With anisotropic Eliashberg theory in r2SCAN, we obtain for Lu2RuZn (space group P4/mmm) a Tc within anisotropic Migdal-Eliashberg theory at the r2SCAN level of 0.5 K. Calculations on PtHgCd (space group Pmmm) with anisotropic Eliashberg theory in r2SCAN yield a Tc within anisotropic Migdal-Eliashberg theory at the r2SCAN level of 0.0 K.